RPBE gives a near-interface Ga dangling bond backed by three N, Si₃N₄ on the polar faces of GaN (0.6 Å into the GaN from interface 1, the Ga face, (0001), of GaN against Si3N4, total charge 0, reaction: among the atoms of Ga-H + HF, a step that breaks Ga-H, Ga-F, Si-F and N-H and forms Ga-F and H-H) (remark: one path at one site in one model; not checked against measurements) a reactant-state energy measured from the neutral passivated site and a gas-phase HF molecule at infinite separation of 0.07 eV, a final-state energy relative to the isolated neutral passivated site and gas-phase HF of 0.42 eV and a reaction energy at infinite separation of reactants and products of -0.70 eV.

HSE06 on r²SCAN geometries predicts that an O atom (bonded to 1 In, 1 Ga and 1 Zn; 3.93 Å from the defect) at interstitial H (charge +1; as a hydroxyl; nearest metals Zn at 2.4 Å, Ga at 2.5 Å, Zn at 2.6 Å, Zn at 2.8 Å and Zn at 2.9 Å) in amorphous In-Ga-Zn-O (In:Ga:Zn = 1:3:6) (remark: such values missed their lab check; a learned potential made the glass; the sign means little, as η is near 1) has a ¹⁷O quadrupole coupling constant (C_Q) of -4.93 MHz.

scalar-relativistic ωB97M-V predicts that a free pair of neutral niobium and barium atoms (ΔE = E_pair − ΣE_atom, lowest electronic state identified) (remark: not checked against measurements) has an E_int at R = 0.35 Å of 8653.2 eV, an E_int at R = 0.4 Å of 5954.6 eV, an E_int at R = 0.45 Å of 4286.9 eV, an E_int at R = 0.5 Å of 3183.1 eV, an E_int at R = 0.6 Å of 1822.2 eV and an E_int at R = 0.7 Å of 1058.3 eV.

PBE0-D3(BJ)//ωB97X-D3(BJ) predicts that gaseous Mo(NH2)⁻ (quintet, anion of: amidomolybdenum) has a spin-state splitting Eel(septet) − Eel(quintet) of 0.13 eV.

ωB97X-D3(BJ) gives gaseous NbMe4⁺ (singlet, cation of: tetramethylniobium) a net Hirshfeld charge on the Nb atom of 1.00 e and a stockholder (Hirshfeld) charge on each methyl ligand of 0.00 e.

CCSD(T)//ωB97X-D3(BJ) predicts that gaseous VO2Br (name: bromodioxovanadium) (remark: not checked against measurements; a large triples correction) has an EA_vert of 2.44 eV and a vertical electron detachment energy of the anion of 2.98 eV.

scalar-relativistic r²SCAN gives a free pair of neutral copper and krypton atoms (lowest-energy state found, classical scattering from the repulsive branch, Cu incident on Kr at rest, as a function of laboratory energy) (remark: not checked against measurements) a Sn at 176 eV of 325 eV Å², a Sn at 527 eV of 614 eV Å², a Sn at 1758 eV of 1160 eV Å² and a Sn at 5275 eV of 1790 eV Å².

r²SCAN gives decohesion between adjacent (111) planes in CdTe in F4̄3m, No. 216 (cleaved along a stepped path, lateral cell parameters 9.27 Å, 9.27 Å and 60°) (remark: not checked against measurements; may depend on the slab's thickness) a Griffith work of fracture after relaxation (both fracture surfaces together, lowest-energy structure identified by r2SCAN) of 0.758 J/m².

ωB97M-V//ωB97X-D3(BJ) gives the gas-phase dissociation BMe(PH3)⁺ (rearranged) → BMe + PH3⁺ (remark: not checked against measurements; a structure keeps a stray imaginary mode) a ΔE of dissociation at 0 K of 4.19 eV.

transition-state theory on rev-vdW-DF2//r²SCAN+rVV10 predicts that the reaction [C2H5O]* + Ru(dmbd)(CO)3 → [C2H5O]Ru(dmbd)(CO)2* + CO (Ru(dmbd)(CO)3 = tricarbonyl(2,3-dimethylbutadiene)ruthenium) at a full inhibitor layer of ethanol (bound by EtOH → C2H5O* + ½ H2; 5.7 per nm²), less one molecule per cell, on bare Ru(0001) slab (1.57 nm² slab cell, gas phase at 10 Pa) (remark: not checked against measurements; from a constrained structure, not a true saddle; the top may be a constrained point on the way into the layer; with estimated vibrations) has an Arrhenius activation energy of the surface reaction starting from the adsorbed state at 250 °C of 1.39 eV, a log10(k/s⁻¹) from the adsorbed state at 250 °C of -1.3, a log10 of the backward rate constant (s⁻¹) at 250 °C of -6.4 and a log10 of the probability of reaction per gas-surface collision at 250 °C of -17.6.

transition-state theory on r²SCAN+rVV10 predicts that H2 adsorbed on amorphous Al2O3 with 7.2 OH per nm², carrying the product of O-H* + RuO4 → O-RuO3(OH)* (1.11 nm² cell) (remark: not checked against measurements; one patch of a glass that a learned potential made; the slab has a lower form) has a molecular desorption activation energy from the local Arrhenius slope at 250 °C of 0.01 eV, a log10 of the prefactor of molecular desorption in s⁻¹ at 250 °C of 13.0, a log10 of the first-order rate constant for molecular desorption in s⁻¹ at 150 °C of 12.8, a log10 of the first-order rate constant for molecular desorption in s⁻¹ at 250 °C of 12.9, a log10 of the first-order rate constant for molecular desorption in s⁻¹ at 350 °C of 12.9 and a log10 of the first-order rate constant for molecular desorption in s⁻¹ at 450 °C of 12.9.

r²SCAN+rVV10 predicts that the band of the Al-N stretch of NH2 bonded to Al (mixed with the motion of the slab's own bonds; one mode per cell) at the reacting site after the step N-H* + MoO2Cl2 → N-MoO2Cl* + HCl on AlN(101̄0) with 1 ML NH₂ atop surface Al and 1 ML H atop surface N (one per site) (lateral cell size 0.9 nm²) (remark: not checked against measurements; the product may have lower forms) has a surface-normal component of the infrared intensity per cell of 9.7 km/mol.

LC-ωPBE-D3(BJ)/SMD//B3LYP-D4 with no outer waters gives the aqueous equilibrium [Sn(H2O)5]²⁺ + F⁻ ⇌ [SnF(H2O)3]⁺ + 2 H2O (remark: the same calculation in ωB97M-V/SMD missed its lab check; the method's mean absolute error on like measurements is 8.8 log units) a lg K for complex formation at 25 °C of 22.6.

scalar-relativistic Hartree-Fock gives a free pair of neutral gallium and bromine atoms (ΔE = E_pair − ΣE_atom, lowest electronic state identified) (remark: not checked against measurements) an E_int at R = 2 Å of -1.988 eV.

scalar-relativistic MP2 gives a free pair of neutral yttrium and ruthenium atoms (ΔE = E_pair − ΣE_atom, lowest electronic state identified) (remark: not checked against measurements) an E_int at R = 1 Å of 181.0 eV, an E_int at R = 1.1 Å of 107.4 eV, an E_int at R = 1.2 Å of 62.82 eV and an E_int at R = 1.3 Å of 35.24 eV.

PBE0-D3(BJ)//ωB97X-D3(BJ) predicts that the gas-phase dissociative electron attachment e⁻ + GeCl2(SMe2) → GeCl(SMe2)⁻ (as loosely held pieces) + Cl (remark: not checked against measurements) has a 0 K thermochemical threshold energy of 3.29 eV.